Calculated properties

the gas-phase dissociation GaCl2(NMe2) → GaCl(NMe2) + Cl by PBE0-D3(BJ)//ωB97X-D3(BJ) (remark: not checked against measurements) -> bond dissociation energy at 0 K 4.30 eV